First-principles data

We ran r²SCAN on LaThB4C2 (10-14) (R-3m, #166) and found that its surface energy σ is 1.42 J/m².
We ran r²SCAN on Lu2MoO6 (100) (C2/c, #15) and found that its surface energy σ is 1.03 J/m².